Computed values

Al(acac)Cl2 adsorbed on Al/Cu-terminated θ-CuAl2(101) (acac: acetylacetonate) was studied in optB88-vdW//rev-vdW-DF2 (remark: the same calculation in rev-vdW-DF2 missed its lab check; some starts fell apart, so it may be short-lived), where its energy of adsorption (negative = exothermic) equals -1.25 eV and its E_f [Al(s)/CH4(g)/H2O(g)/HCl(g)/H2(g) references] equals -0.58 eV.